amorphous Al2O3 with 7.2 OH per nm², inhibitor layer of 2,2,6,6-tetramethyl-3,5-heptanedione (enol) (bound by Hthd + OH* → C11H19O2* + H2O), 1.11 nm² cell; optB88-vdW//r2SCAN+rVV10 (remark: r2SCAN+rVV10 missed its lab check on layers' densities and losses; one patch of a glass that a learned potential made; the slab has a lower form); coverage at saturation, defined by site exhaustion or by further molecules gaining over 1.0 eV less than the first 1.8 molecules per nm²
methylated amorphous SiO2 with 2.8 Si-CH3/nm² and 1.4 OH/nm² (model of SiOCH), inhibitor layer of butylphosphonic acid (bound by BuPO3H2 + OH* → PC4H10O3* + H2O), simulation cell cross-section 1.45 nm²; optB88-vdW//r2SCAN+rVV10 (remark: r2SCAN+rVV10 missed its lab check on layers' densities and losses; another form might fill its gaps; one patch of a glass that a learned potential made; the slab may have a lower form); coverage at saturation, defined by site exhaustion or by further molecules gaining over 0.6 eV less than the first 0.7 molecules per nm²
amorphous Si3N4 with 4.3×10¹⁴ cm⁻² NH2 and 4.3×10¹⁴ cm⁻² NH, inhibitor layer of 1,2,4-triazole (bound by triazole + NH2* → C2H2N3* + NH3), simulation cell cross-section 1.16 nm²; optB88-vdW//r2SCAN+rVV10 (remark: r2SCAN+rVV10 missed its lab check on layers' densities and losses; one patch of a glass that a learned potential made; the slab has a lower form; this layer may not form); coverage at saturation, defined by site exhaustion or by further molecules gaining over 0.6 eV less than the first 3.4 molecules per nm²